{"formula": "orthorhombic Ca2LaIr", "sg": "Pnma, No. 62", "case": "(010)-oriented surface, 9.6-Å-thick slab", "xc": "PBEsol", "surface energy per unit area [J m-2]": 0.6}
{"formula": "orthorhombic Cu3AsS4", "case": "Pt-for-As substitution, 1/4 substitution", "xc": "PBEsol", "unit-cell parameter a [angstrom]": 7.357, "length of lattice vector b [angstrom]": 6.334, "unit-cell edge length c [angstrom]": 6.072, "average distance from the dopant site to its 4 nearest neighbors [angstrom]": 2.281, "relative change in volume per atom [%]": -0.087}
{"formula": "Mg2Sn2GeO8", "sg": "C2/m", "case": "(100) surface, 5.0 Å film", "xc": "HISS", "calculated direct band gap [eV]": 5.662}
{"formula": "orthorhombic Ca2Rh2In7Sn", "sg": "Pmm2, No. 25", "case": "middle one of the dopant pairs", "xc": "r2SCAN", "minimum Sn–Sn separation [angstrom]": 4.289}
{"formula": "MgNbCo2", "case": "slab model of the (110) surface, roughly 11 Å in thickness, outermost Mg sites occupied by Ga", "xc": "HSEsol", "remark": "doubtful", "E_vac − E_F [eV]": 4.2}
{"formula": "tetragonal Co2ZnAl3", "sg": "P4/mmm, No. 123", "xc": "PBEsol", "calculated VBM–CBM gap [eV]": 0.0}
{"formula": "PtN2O2", "sg": "R-3m", "case": "Au substituting for Pt, 1 in 7", "xc": "LDA", "net spin magnetisation per cell [μ_B]": 1.003, "maximum site-projected spin moment [μ_B]": 0.343}
{"formula": "hexagonal ScZrIn", "sg": "P6_3/mmc, No. 194", "case": "(10-10)-oriented surface, 8.6-Å-thick slab", "xc": "PBEsol", "E_vac − E_F [eV]": 3.7}
{"formula": "β-PbO", "case": "Hf-for-Pb substitution, 1/16 substitution", "xc": "rev-vdW-DF2", "remark": "doubtful: it includes the strain energy of another functional's geometry", "substitutional energy [eV]": -2.6}
{"formula": "Zr3NbBi", "case": "slab model of the (001) surface, thickness ≈ 11 Å, indices referred to the ordered cell, As substituted for the outermost Bi", "xc": "PBEsol", "E_vac − E_F [eV]": 3.9}
{"formula": "rhombohedral RuTlF6", "sg": "R-3m, No. 166", "case": "(11-20)-oriented surface, 11.6-Å-thick slab", "xc": "HSE06", "average nearest-neighbor distance ⟨d_NN⟩ [angstrom]": 1.995, "slab thickness between the outermost nuclei [angstrom]": 10.48, "shortest nearest-neighbor distance [angstrom]": 1.839}
{"formula": "orthorhombic MgY3Pd2CuAl2", "sg": "Amm2, No. 38", "xc": "HSE06", "calculated VBM–CBM gap [eV]": 0.0}
{"formula": "FeRh2In", "sg": "Fm-3m", "case": "(110) surface, 4.4 Å film", "xc": "PBEsol", "E_vac − E_F [eV]": 4.7}
{"formula": "hexagonal Fe3As", "sg": "P6_3/mmc, No. 194", "case": "(0001)-oriented surface, 6.3-Å-thick slab", "xc": "HSE06", "magnetic moment [μ_B/atom]": 2.3}
{"formula": "tetragonal MgC2", "sg": "P4_2/mnm, No. 136", "case": "(100)-oriented surface, 7.8-Å-thick slab", "xc": "PBEsol", "electron affinity (EA) [eV]": 4.0}
{"formula": "rhombohedral InGa5AlAs7", "sg": "R3m, No. 160", "case": "neutral As vacancy defect (site 5 of 7), 42-atom simulation cell", "xc": "HSE06", "remark": "doubtful", "calculated widest band gap in the vicinity of the Fermi level [eV]": 0.595, "net spin magnetisation per cell [μ_B]": 1}
{"formula": "tetragonal TbNiSb2", "sg": "P4/nmm, No. 129", "case": "(100)-oriented surface, 6.4-Å-thick slab", "xc": "PBEsol", "E_vac − E_F [eV]": 4.0}
{"formula": "tetragonal CdIn2O4", "sg": "I4_1/amd, No. 141", "case": "Cr-for-In substitution, 1/8 substitution", "xc": "r2SCAN", "calculated widest band gap in the vicinity of the Fermi level [eV]": 0.874, "calculated highest occupied to lowest unoccupied eigenvalue gap [eV]": 0.625}
{"formula": "trigonal Pd25Ge9", "sg": "P-3, No. 147", "case": "Al-for-Ge substitution (8-fold site), 1/9 substitution", "xc": "HSE06", "mean density of states in a window of roughly ±0.4 eV centred on E_F [states/eV per atom]": 0.334}
{"formula": "Y2GeAs", "case": "slab model of the (010) surface, thickness ≈ 11 Å, indices referred to the ordered cell, Sc substituted for the outermost Y", "xc": "r2SCAN", "E_vac − E_F [eV]": 4.4}
{"formula": "trigonal Ge2As2Te5", "sg": "P-3m1, No. 164", "case": "Pd-for-Ge substitution, 1/8 substitution", "xc": "r²SCAN+rVV10", "unit-cell parameter a [angstrom]": 4.079, "unit-cell edge length c [angstrom]": 16.64, "average distance from the dopant site to its 6 nearest neighbors [angstrom]": 2.821, "relative change in volume per atom [%]": -2.839}
{"formula": "YSc3Sb4", "sg": "Cmmm", "xc": "r2SCAN", "unit-cell parameter a [angstrom]": 8.432, "length of lattice vector b [angstrom]": 11.94, "unit-cell edge length c [angstrom]": 4.227}
{"formula": "tetragonal Ti2PdAl8", "sg": "P4/mmm, No. 123", "xc": "HISS", "mean density of states in a window of roughly ±0.4 eV centred on E_F [states/eV per atom]": 0.346}
{"formula": "Y6BS5", "sg": "C2/m", "case": "neutral S interstitial, 36-atom cell, from the pure elements", "xc": "PBEsol", "ΔE_f [eV]": 1.1}
{"formula": "rhombohedral CaAg2Ga", "sg": "R-3m, No. 166", "xc": "r²SCAN-L", "remark": "doubtful: it includes the strain energy of another functional's geometry", "ΔH_f [eV per atom]": -0.2}
{"formula": "orthorhombic K4Cu2SbBi", "sg": "Amm2, No. 38", "xc": "N12", "average electron effective mass [m0]": 0.20}
{"formula": "B1 CdS", "case": "Fe-for-Cd substitution, 1/27 substitution", "xc": "r²SCAN+rVV10", "remark": "doubtful: it includes the strain energy of another functional's geometry", "substitutional energy [eV]": 1.1}
{"formula": "BaSiSe3", "sg": "C2/m", "case": "(001) surface, 21.3 Å film", "xc": "HSE06", "average nearest-neighbor distance ⟨d_NN⟩ [angstrom]": 2.458, "slab thickness between the outermost nuclei [angstrom]": 19.01, "shortest nearest-neighbor distance [angstrom]": 2.203}
{"formula": "monoclinic NbWS3Se", "sg": "Pm, No. 6", "case": "neutral Se vacancy defect, 36-atom simulation cell", "xc": "r²SCAN+D3(BJ)", "mean density of states in a window of roughly ±0.4 eV centred on E_F [states/eV per atom]": 0.338}
{"formula": "Co2FeAl", "sg": "Fm-3m", "case": "In substituting for Co, 1 in 16", "xc": "PBEsol", "remark": "doubtful", "mean density of states in a window of roughly ±0.4 eV centred on E_F [states/eV per atom]": 0.605}
{"formula": "monoclinic Y2NiSi2", "sg": "C2/m, No. 12", "xc": "HSE06", "mean density of states in a window of roughly ±0.4 eV centred on E_F [states/eV per atom]": 0.489}
{"formula": "lithium niobate-type MgTiO3", "case": "(11-20)-oriented surface, 7.6-Å-thick slab", "xc": "r²SCAN+D3(BJ)", "calculated direct band gap [eV]": 3.523, "observed": "bulk MgTiO3 (geikielite, R-3): band gap = 3.7 eV"}